Computed values

1. amorphous SiO2 on amorphous InGaZnO4, Ga atom (bonded to 4 O at 1.81 to 1.89 Å; 1.8 Å from the defect's centre; 4.4 Å into the amorphous InGaZnO4 from the interface) at a Ga vacancy with added 3 H (charge 0; 3.0 Å into the amorphous InGaZnO4 from the interface) in a stack: HSE06 ΔSCF (remark: atoms' shifts narrowly missed their lab check; one small model of the interface; includes a wider rearrangement of the stack; an unsure alignment; atoms move off their sites) EB(Ga 2p, with defect) − EB(Ga 2p, same atom without defect) 0.39 eV